Simulation summary

PET-OMat-S (machine-learned potential) predicts that TlInS2-III has an energy relative to the R-3m structure of 0.01 meV/atom.

EAM (force field) predicts that TiWMoAl (space group No. 216) (remark: without LO-TO splitting) has a highest zone-center phonon of 282 cm-1.

GGA-PBE predicts that Cd3STe2 (space group No. 119) has a formation energy of -0.50 eV/atom.

WC predicts that YRu2P2 (space group No. 139) has a volume of 15.4 Å³/atom.

GGA-PBE predicts that MoHfC2 (space group No. 164) has a calculated band gap of 0.00 eV.

GGA-PBEsol predicts that Mo2CGe (space group P-6m2) has a lowest optical phonon at the zone centre (negative if imaginary) of 184.8 cm⁻¹, a resistivity from phonons at 300 K (in the basal plane) of 28.22 μΩ cm, a resistivity from phonons at 300 K (along c) of 14.07 μΩ cm, an electron-phonon coupling constant λ of 0.332 and an electrons' mean free path at 300 K of 7.253 nm.

GGA-PBE predicts that ordered In0.25Sc0.25Al0.5N (space group No. 82) (on the lattice of InGaAl2N4) has a calculated band gap of 2.85 eV.

r²SCAN gives NiAs-type NiSb a resistivity from phonons at 300 K (in the basal plane) of 7.739 μΩ cm, a resistivity from phonons at 300 K (along c) of 9.969 μΩ cm, an electron-phonon coupling constant λ of 0.277 and an electrons' mean free path at 300 K of 12.84 nm.

Experimentally, unstrained InP (cubic (-43m), F-43m) has a band gap of 1.35 eV. GGA-PBEsol predicts that InP (+2% biaxial strain in the (110) plane, other dimensions held) has a calculated smallest direct gap of 0.264 eV.

GGA-PBEsol gives Sc3ZnC (space group No. 221) a Poisson's ratio (Hill average) of 0.281, a longitudinal speed of sound in a polycrystal of 6.493 km/s, a transverse speed of sound in a polycrystal of 3.583 km/s and an elastic Debye temperature of 455.6 K.

PET-OMat-S+D3(BJ) (machine-learned potential) predicts that ordered In0.5Al0.5N (space group No. 160) has a mean lattice thermal conductivity at 300 K of 86.29 W/(m K), a lattice thermal conductivity across the c axis at 300 K of 95.31 W/(m K), a lattice thermal conductivity along the c axis at 300 K of 68.25 W/(m K) and a mean lattice thermal conductivity at 300 K with a single isotope of each element of 87.41 W/(m K).

PET-OMAD-S (machine-learned potential) predicts that Cu2Ge (space group No. 129) has a formation energy of 0.01 eV/atom.

LDA gives CaC2-type BaO2 (at 5 GPa) a hole mass (harmonic mean over directions) of 2.837 m_e.

When TiAl (tetragonal P4/mmm) is measured, a = 2.826, c = 4.074 Å (phase in multiphase Dy-doped Ti-Al alloy, XRD Rietveld refinement). When unstrained TiAl (γ, tetragonal, P4/mmm) is measured, the density is 3.84 g/cm³. GGA-PBEsol predicts that gamma-TiAl (space group No. 123) (+3% biaxial strain in the (001) plane) has a lattice constant a of 2.878 Å, a lattice constant c of 3.899 Å, a density of 3.849 g/cm³, a mean distance to the nearest neighbour of 2.818 Å, a shortest distance from Al to its first shell of neighbours of 2.818 Å and a longest distance from Al to its first shell of neighbours of 2.878 Å.

MACE-MPA-0 (machine-learned potential) gives IrCu (space group P4/mmm) an elastic constant C44 of 110.7 GPa, a Poisson's ratio (Hill average) of 0.363, a longitudinal speed of sound in a polycrystal of 4.369 km/s, a transverse speed of sound in a polycrystal of 2.027 km/s and an elastic Debye temperature of 286.9 K.

When GaAs (F-43m) is measured, the bulk modulus is 75 GPa (cubic). GGA-PBEsol predicts that GaAs has a bulk modulus of 69 GPa.

optB88-vdW predicts that NbMo (space group No. 221) has a bulk modulus of 219 GPa.

HSE06@PBE predicts that GaBP2 (space group P3m1) (+3.6% biaxial strain in the (0001) plane) has a calculated smallest direct gap of 1.427 eV.

WC predicts that CuZnN (space group F-43m) has a density of states within about 0.2 eV of the Fermi level of 0.153 states/eV per atom and a mean Fermi velocity of 2.385 10⁵ m/s.

HSE gives ordered Sc0.5In0.5N (space group No. 156) (+2.4% biaxial strain in the (0001) plane) a calculated smallest direct gap of 2.378 eV.

LDA predicts that BN (space group No. 194) has an energy relative to the wurtzite structure of 1719 meV/atom.

LDA predicts that rorisite (CaFCl) (space group No. 129) (+3% biaxial strain in the (001) plane, other dimensions held) (remark: doubtful) has a hole mass (harmonic mean over directions) of 1.570 m_e.

PET-OMat-S (machine-learned potential) gives ordered Sc0.5Ga0.5YN2 (space group No. 166) a lowest optical phonon at the zone centre (negative if imaginary) of 60.65 cm⁻¹.

GGA-PBEsol gives vacancy-ordered double perovskite Rb2PtCl6 (space group No. 225) (on the lattice of Cs2PtCl6) a calculated band gap of 1.97 eV.